{"compound": "tetragonal (P42/nmc) HfO2:Y with Y at a cation-site fraction of 12.5% and compensating V_O at an O-site fraction of 3.12%", "system": "coherent with the (001) plane of the polar phase at -2% biaxial strain, in its own most stable orientation, one SQS supercell (Hf28Y4O62)", "method": "r2SCAN meta-GGA", "remark": "the same calculation in r2SCAN+rVV10 missed its lab check; the tetragonal cell is distorted, and is tetragonal only on average", "mean static permittivity (at fixed strain)": 31.0, "static permittivity normal to the film (at fixed strain, with its fourfold axis along the film's normal)": 25.3, "lowest principal static permittivity (at fixed strain)": 24.9, "middle principal static permittivity (at fixed strain)": 28.9, "highest principal static permittivity (at fixed strain)": 39.3}
{"compound": "unmodified copper (100)", "system": "ordered monolayer of the phosphonic acid C6H6F9O3P (R-PO(OH)2 → RPO3H* + ½ H2, R = 1H,1H,2H,2H-perfluorohexyl), packing density 2.25 molecules/nm², 1 per supercell", "method": "BEEF-vdW on rev-vdW-DF2 geometries", "remark": "this kind of calculation missed its lab check; such changes were mostly too negative", "change in work function on coating [eV]": -0.61}
{"compound": "B4 zinc oxide", "system": "Cu_Zn–S_O complex, charge +1, spin 1, about Cs symmetry, nucleus: Cu with 3 O at 1.88 to 1.90 Å and 1 S at 2.24 Å, part of the defect and with the most spin", "method": "PBEsol on HSE06 geometries", "remark": "transition-metal guests' couplings missed their lab check; another electronic state than HSE06's; much of the isotropic part may be the PAW potential's error; the orbital term is left out, and may be large", "isotropic ⁶³Cu hyperfine coupling a [MHz]": -103}
{"compound": "cubic gallium arsenide", "system": "Mg_Ga–H_i complex, lowest-energy structure taken separately for each charge", "method": "HSE06 hybrid DFT", "remark": "it may have changed its form", "change in formation energy at -2% biaxial strain in the (001) plane in the most favourable orientation (charge 0) [meV]": 111, "change in formation energy at +2% biaxial strain in the (001) plane in the most favourable orientation (charge 0) [meV]": -200}
{"compound": "4H-SiC(0001), with one OH on each top Si atom", "system": "reaction O-H* + WF6 → O-WF5* + HF (first ligand exchange), 0.98 nm² cell", "method": "HSE06-D3(BJ)//r²SCAN+rVV10", "remark": "not checked against measurements; on the hexagonally stacked one of this polytype's two terraces; that state lies past the path's highest saddle", "adsorption energy before reaction (negative if bound) [eV]": -0.20}
{"compound": "gaseous BMe2(SiMe3)", "system": "name: dimethyl(trimethylsilyl)borane", "method": "binary-encounter-Bethe (BEB) theory on G0W0 levels//ωB97X-D3(BJ)", "remark": "not checked against measurements", "total electron-impact ionization cross section at 10 eV [Å²]": 0.144, "total electron-impact ionization cross section at 12 eV [Å²]": 0.872, "total electron-impact ionization cross section at 15 eV [Å²]": 3.09, "total electron-impact ionization cross section at 20 eV [Å²]": 8.58, "total electron-impact ionization cross section at 30 eV [Å²]": 16.0, "total electron-impact ionization cross section at 50 eV [Å²]": 21.5}
{"compound": "ditantalum nitride", "space_group": "P-31m", "system": "interstitial S diffusion, at the energy minimum S displaces one N atom and sits on its lattice site", "method": "RPBE on rescaled r²SCAN geometries", "remark": "not checked against measurements; the lowest interstitial has a host atom off its site, which may take a high barrier to reach; in the undisturbed crystal it would dissolve less, bind to vacancies more strongly and perhaps move faster; reaching this path from the most stable site may cost more", "migration barrier for diffusion within the (001) plane (without zero-point energy) [eV]": 1.72, "migration barrier for diffusion within the (001) plane (with zero-point energy from r2SCAN) [eV]": 1.69}
{"compound": "pristine rutile GeO2(110) after adsorption of 0.9 HBr/nm²", "system": "1.07 nm² surface cell", "method": "r²SCAN+rVV10", "remark": "sensitive to the slab's thickness", "mean Bader charge (added H bonded to 1 O) [e]": 0.62, "mean H-O bond length (added H bonded to 1 O) [Å]": 0.986}
{"compound": "Co(acac)3 adsorbed on Si-terminated CoSi2(111) precovered with 2.0 acac per nm²", "system": "1.49 nm² cell, acac: acetylacetonate", "method": "optB88-vdW//rev-vdW-DF2", "remark": "the same calculation in rev-vdW-DF2 missed its lab check on clean surfaces", "adsorption energy (negative if bound) [eV]": -1.30}
{"compound": "the reaction AlH(CH3)2* → AlH(CH3)* + CH3* on Al/Sc-terminated Al3Sc(111) precovered with 5.2 I per nm²", "system": "1.16 nm² cell", "method": "harmonic transition-state theory on r²SCAN+rVV10//rev-vdW-DF2", "remark": "the same calculation in rev-vdW-DF2 missed its lab check on clean surfaces' barriers; only an estimate, as no saddle converged", "log10 of the backward rate constant in s⁻¹ (300 °C, per site at unit coverages)": 4.6, "log10 of the reaction probability per collision from the gas (300 °C, if the layer doesn't block it)": -2.3}
{"compound": "hydroxylated hexagonal La2O3(0001), with 10.0 OH per nm²", "system": "C atom (bonded to H and 2 C) of intact adsorbed hexafluoroacetylacetone (enol), coverage 0.83 per nm²", "method": "r²SCAN on r²SCAN+rVV10 geometries", "remark": "one of several forms of this termination; the surface is metastable, as it has a lower form; a bond of the surface opens", "Bader charge of C (ground state) [e]": 0.03}
{"compound": "h-BN", "space_group": "P63/mmc", "system": "Mg on B's site next to a vacancy of N, at the measured lattice, charge -1, spin 1/2, about Cs symmetry, nucleus: N with 3 B at 1.44 to 1.45 Å, 3.48 Å from the atom with the most spin, mean of 2 alike", "method": "DD-PBE0 on HSE06 geometries", "isotropic ¹⁴N hyperfine coupling a [MHz]": 2.74, "axial ¹⁴N hyperfine coupling b (A∥ = a + 2b) [MHz]": 0.59, "quadrupole coupling eQVzz/h of ¹⁴N [MHz]": -0.16, "net spin on the atom (in its Voronoi cell) [electrons]": 0.015}
{"compound": "polar orthorhombic (Pca21) Hf0.5Zr0.5O2 with Ga on 12.5% of the cation sites and compensating vacancies on 3.12% of the O sites", "system": "clamped to the polar phase's (001) plane at -2% biaxial strain, in its own lowest orientation, one quasi-random Hf14Zr14Ga4O62 cell", "method": "DFT (PBEsol)", "remark": "not checked against measurements", "energy relative to the polar Pca21 film [meV per formula unit]": -20.1}
{"compound": "AlH(N(CH3)3)* decomposition to AlH* and N(CH3)3* on the aluminum-terminated (10-11) surface of Ni2Al3", "method": "harmonic transition-state theory on rev-vdW-DF2", "remark": "this method missed its lab check on barriers", "log10 of the forward rate constant in s⁻¹ (200 °C)": 7.0, "log10 of the forward rate constant in s⁻¹ (300 °C)": 8.2, "log10 of the forward rate constant in s⁻¹ (400 °C)": 9.0, "log10 of the backward rate constant in s⁻¹ (300 °C, per site at unit coverages)": 6.9}
{"compound": "Ga3AlP4", "space_group": "P-43m", "system": "Sn_P defect, ordered alloy", "method": "G0W0 from r²SCAN + r²SCAN relaxation energies", "remark": "not converged with the cell's size; not checked against measurements", "transition level above valence band (0/-1) [eV]": 0.82}
{"compound": "the transition state of the gas-phase protolysis HfI4 + HN(CH3)2 → Hf(N(CH3)2)I3 + HI", "system": "singlet path", "method": "ωB97X-D3(BJ)", "H-I distance (forming bond) [Å]": 1.66, "H-I Mayer bond order (forming bond)": 0.83}